Calculated properties

Calculations on LaPt4 [P6/mmm] with r2SCAN yield an atomic volume of 18.8 A^3/atom.

Calculations on the lithium yttrium oxide LiYO2 [P6_3/mmc] with HSE06 yield a theoretical minimum vertical gap between the valence and conduction bands of 4.89 eV, a theoretical band gap with SOC of 4.86 eV, a density of 3.56 g/cc and an energy relative to competing phases of 100 meV atom⁻¹. When LiYO2 (phase not stated) is measured, the density is 4.12 g/cm³.

Calculations on Sc2Zr7N10 [C2/m] with r2SCAN yield a total magnetic moment per atom of 0.00 μB per atom.

Calculations on Zn4WN4Te [I-4] with r2SCAN yield an atomic volume of 14.4 A^3/atom.